Simulation summary

Q: What does r2SCAN+rVV10 give for Rb3PrTb2Te6 (space group C2/m)?
A: The formation energy is -1.66 eV/atom.

Task: estimate the r2SCAN+rVV10 result for Tl2ZnSnSe4 (space group I-42m).
Answer: formation energy -0.57 eV/atom

Q: What does DFT (r2SCAN) give for Na3PaS4 (space group Cmmm)?
A: The formation energy is -1.67 eV/atom.

Q: What does DFT (r2SCAN) give for Mn3Au4 (space group I4/mmm)?
A: The formation energy is -0.29 eV/atom.

Q: What does r2SCAN+rVV10 give for Fr2KGdBr6 (space group Fm-3m)?
A: The formation energy is -2.08 eV/atom.

Task: estimate the r2SCAN+rVV10 result for AgAuSb4 (space group P2_1/c).
Answer: formation energy 0.04 eV/atom

Task: estimate the DFT (r2SCAN) result for La4Pd12P (space group I4mm).
Answer: formation energy -0.88 eV/atom

Q: What does DFT (r2SCAN) give for Ba2Zn3Ga4Ge (space group P-4m2)?
A: The formation energy is -0.40 eV/atom.